With r2SCAN+rVV10, we obtain for an Al atom (bonded to 2 C and Cl, and to F of the surface) of intact adsorbed AlMe2Cl on fluorine-passivated Si(100)-2×1 surface with a single F on every dimer atom (adsorbed at an areal density of 0.85/nm²) (remark: at best metastable, as a reacted form is lower) a shortest Al–C bond length of 1.93 Å, a longest Al–C bond length of 1.94 Å, an Al–Cl bond length of 2.20 Å, a bond length between adsorbate Al and surface F of 1.96 Å and a z − z(top heavy atom of the adsorbate-free surface) of 1.2 Å.
Calculations on an Al atom (bonded to 3 C, and to 3 W of the surface) of intact adsorbed AlEt3 on clean W(110) surface (adsorbed at an areal density of 0.88/nm²) with r2SCAN+rVV10 (remark: at best metastable, as a reacted form is lower) yield a shortest Al–C bond length of 1.99 Å, a longest Al–C bond length of 2.16 Å, a shortest Al–W bond length to the surface of 2.63 Å, a d_max(Al–W_surf) of 2.70 Å and a z − z(top heavy atom of the adsorbate-free surface) of 2.1 Å.